Task: estimate the SevenNet-l3i5 (machine-learned potential) result for ZnSiSe3 (R-3).
Answer: Hill shear modulus 7.97 GPa, Young's modulus (Voigt–Reuss–Hill average) 21.38 GPa, second-order elastic constant C11 93.36 GPa, second-order elastic constant C12 59.19 GPa, second-order elastic constant C13 2.92 GPa and second-order elastic constant C33 9.05 GPa

Q: What does PBEsol give for Zn4Mg2Se4TeS (Cm)?
A: The Hill shear modulus is 21.35 GPa, the Young's modulus (Voigt–Reuss–Hill average) is 56.80 GPa, the ν (Hill average) is 0.330, the longitudinal wave speed cL in a polycrystal is 4.307 km s⁻¹ and the polycrystalline transverse sound velocity is 2.168 km s⁻¹.